r2SCAN molecular dynamics run on α-cristobalite SiO2(101) with 4.9 F per nm², then modified (added HF: 0.6 per nm²), recoil ejection of H from the surface, kick along the outward normal to the H atom, which has 1 H-O bond to the surface and is outermost, 1.63 nm² cell at 0 K, one trajectory after a recoil of 6.58 eV finished: site-projected magnetic moment of the H (atomic spheres) at 1.6 fs = 0.00 μB, site-projected magnetic moment of the H (atomic spheres) at 3.65 fs = 0.00 μB, site-projected magnetic moment of the H (atomic spheres) at 6.97 fs = 0.31 μB, site-projected magnetic moment of the H (atomic spheres) at 11.71 fs = 0.36 μB, site-projected magnetic moment of the H (atomic spheres) at 17.71 fs = 0.38 μB
PBE0-D3(BJ)//ωB97X-D3(BJ) run on gas-phase dissociative electron attachment e⁻ + SeMe(NEt2) → SeMe + NEt2⁻ (remark: not checked against measurements) finished: 0 K thermochemical limit for the reaction = 1.34 eV
HSE06 run on near-interface H_i at the GaN(0001)/pseudomorphic Al0.5Ga0.5N interface, 6.3 Å into the Al0.5Ga0.5N from interface 1, the Ga face, (0001), of GaN against Al0.5Ga0.5N, bonded to 1 Ga + 1 N at charge +1, bonded to 1 Al + 2 Ga at charge -1, Fermi level at the VBM of GaN, against H2 molecules (remark: one site in one model; the H stays a proton, with its electrons on the stack's own atoms; not checked against measurements) finished: E_f (q = 0) = 2.97 eV
r²SCAN run on amorphous In-Ga oxide (In:Ga = 1:2), Ga atom (bonded to 5 O at 1.88 to 2.04 Å), defect-free, quenched sample 8 (remark: such values missed their lab check; a learned potential made the glass) finished: ⁷¹Ga quadrupolar coupling constant C_Q = -26.2 MHz, electric field gradient asymmetry parameter = 0.20